[PW91] PbZrO3 (#99), +1.5% (100) biaxial strain: energy relative to the unstrained structure = 3.896 meV per atom, average in-plane stress (tensile positive) = 2.781 GPa
[PET-OMat-S+D3(BJ) (machine-learned potential)] Ge3SiO8 (#12), +2.25% axial strain along [100] at fixed cross-section: energy relative to the unstrained structure = 4.051 meV per atom, uniaxial stress (tension positive) = 6.193 GPa
[MACE-MPA-0 (machine-learned potential)] Ta3Nb5N8 (#156), under biaxial strain of -2.4% in the (0001) plane, other dimensions fixed: energy relative to the unstrained structure = 39.05 meV per atom, average in-plane stress (tensile positive) = -25.28 GPa
[rigid-ion Morse (force field)] Mg5Zn2O7 (#166), uniaxial strain ∥ [11-20]: +1.5%: energy relative to the unstrained structure = 1.677 meV per atom, uniaxial stress (tension positive) = 3.776 GPa
[PET-MAD-S 1.6 (machine-learned potential)] Ti3Nb3Al2C4 (#156), +2% axial strain along [11-20] at fixed cross-section: energy relative to the unstrained structure = 5.447 meV per atom, uniaxial stress (tension positive) = 6.611 GPa
[SevenNet-0 (machine-learned potential)] W2MoGeSi5 (#8), uniaxial strain ∥ [001]: +1.5%: energy relative to the unstrained structure = 1.355 meV per atom, uniaxial stress (tension positive) = 2.058 GPa
[PBE+D3] GeSSe (P3m1), -0.5% uniaxial strain along [1-100]: energy relative to the unstrained structure = 0.208 meV per atom, uniaxial stress (tension positive) = -0.534 GPa
[PBE+D3(BJ)] CdI2-type HfS2, -1.5% (0001) biaxial strain: energy relative to the unstrained structure = 5.574 meV per atom, average in-plane stress (tensile positive) = -2.720 GPa
[r2SCAN+D3(BJ)] ilmenite-type LiNbO3 (R-3), +2.4% biaxial strain in the (0001) plane, other dimensions held: energy relative to the unstrained structure = 12.81 meV per atom, average in-plane stress (tensile positive) = 7.529 GPa
[DFT-PBEsol] tetragonal PbTiO3, -1% (001) biaxial strain: energy relative to the unstrained structure = 0.565 meV per atom, average in-plane stress (tensile positive) = -0.941 GPa
[PET-OMAD-S (machine-learned potential)] SnPbSeTe (P4/mmm), +1.5% uniaxial strain along [001]: energy relative to the unstrained structure = 2.375 meV per atom, uniaxial stress (tension positive) = 1.638 GPa
[PET-OMAD-S (machine-learned potential)] Mg4ZnO5 (#87), +2% (001) biaxial strain: energy relative to the unstrained structure = 6.684 meV per atom, average in-plane stress (tensile positive) = 5.351 GPa
[PBE+D4] MgZnF4 (#65), -0.75% (001) biaxial strain: energy relative to the unstrained structure = 0.619 meV per atom, average in-plane stress (tensile positive) = -1.146 GPa
[rev-vdW-DF2] WMoO6 (#11), under biaxial strain of +2% in the (001) plane, other dimensions fixed: energy relative to the unstrained structure = 8.938 meV per atom, average in-plane stress (tensile positive) = 5.688 GPa
[MACE-MPA-0 (machine-learned potential)] Fe2Pt3Ni (#10), applied [001]–[010] shear of +4.5%: energy relative to the unstrained structure = 6.978 meV per atom, shearing stress (τ) = 3.575 GPa
[DFT-PBEsol] AgAuF4 (#140), +1% (001) biaxial strain: energy relative to the unstrained structure = 0.204 meV per atom, average in-plane stress (tensile positive) = 0.543 GPa
[PET-MAD-S 1.6 (machine-learned potential)] Cs3Bi2Br9 (P-3m1), +1.5% uniaxial strain along [1-100]: energy relative to the unstrained structure = 0.349 meV per atom, uniaxial stress (tension positive) = 0.195 GPa
[PET-OMat-S (machine-learned potential)] Ta2NbGe3Si3 (#5), uniaxial strain ∥ [100]: +1%: energy relative to the unstrained structure = 1.234 meV per atom, uniaxial stress (tension positive) = 2.507 GPa
[PW91] w-InN, +0.5% (11-20) biaxial strain: energy relative to the unstrained structure = 0.483 meV per atom, average in-plane stress (tensile positive) = 0.940 GPa
[DFT-PBEsol] ScAlN2 (P4/mmm), +1% uniaxial strain along [100]: energy relative to the unstrained structure = 1.207 meV per atom, uniaxial stress (tension positive) = 4.322 GPa
[MACE-MPA-0 (machine-learned potential)] PdNi7Si8 (Cm), -1% biaxial strain in the (001) plane: energy relative to the unstrained structure = 1.902 meV per atom, average in-plane stress (tensile positive) = -2.481 GPa
[PET-OMAD-S (machine-learned potential)] CuTlSe2 (I-42d), -2.25% biaxial strain in the (110) plane, other dimensions held: energy relative to the unstrained structure = 10.51 meV per atom, average in-plane stress (tensile positive) = -3.139 GPa
[GFN1-xTB (tight binding)] Mo2S3Se (R3m), -3% biaxial strain in the (0001) plane (remark: doubtful: it relaxed to a cell whose proportions differ from the given one's by over 8%): energy relative to the unstrained structure = 19.46 meV per atom, average in-plane stress (tensile positive) = -5.998 GPa
[DFT-PBEsol] GaAlBi2 (P3m1), -2.4% uniaxial strain along [0001], other dimensions held: energy relative to the unstrained structure = 5.155 meV per atom, uniaxial stress (tension positive) = -2.179 GPa